Calculated properties

clean RuAl(110) surface, surface Al atom (bonded to 6 Ru and 3 Al, and to Cl of the adsorbate; level with the adsorbate-free surface's top heavy atom) beside reacted SiCl4 (split into Cl2Si (on Ru) and 2 × Cl (on Al and Ru)), adsorption density 1.00 nm⁻²; r2SCAN+rVV10 (remark: other products may be lower); distance from Al to its nearest bonded Ru neighbour: 2.51 Å; d_max(Al–Ru): 2.67 Å; minimum bond distance r_min(Al–Al): 2.93 Å; largest bonded Al–Al distance: 2.95 Å; r(Al_surf–Cl_ads): 2.39 Å